Simulation summary

crystal, space group, functional, volume per atom [A^3/atom]
Sc₆SeS₅, "C2/m, no. 12", DFT-r2SCAN, 18.1
Sr₄Au₄BiSb, "P4/m, no. 83", PET-MAD-S 1.6 (machine-learned potential), 28.2